Computed values

formula & space group & method & result \\
\hline
indium dibromide & No. 88 & r2SCAN+rVV10 & V/N 34.4 Å³ per atom \\
K$_{2}$LiLuF$_{6}$ & No. 225 & HSE & calculated bandgap 9.01 eV \\
NaLiSb$_{2}$O$_{4}$ & No. 7 & r²SCAN & ΔE$_{f}$ -1.65 eV atom⁻¹ \\
HgAu$_{2}$SnTe$_{4}$ & No. 7 & r2SCAN+rVV10 & magnetization M 0.00 μB per atom \\